Calculated properties

Crystal & Space group & System & Theory & Remark & Distance between As and its closest neighboring atom at the core, charge +2 [Å] & q_Löwdin(As) at the dislocation core, defect charge q = +2 [e] & Lowest-energy site to core center distance (q = +2) [Å] & Voronoi excess volume, before segregation, of its most favourable core site at charge +2 [%] \\
\hline
GaP & F-43m, cubic & substitutional As on the Ga site at the Ga core of a Lomer dislocation, Burgers vector 1/2⟨110⟩, line along ⟨110⟩, glide plane (001), core structure: 5/7 ring, one defect per 15.4 Å of line & DFT-r2SCAN & the crystal between the cell's cores is strongly sheared & 2.32 & 0.31 & 2.2 & 3.7 \\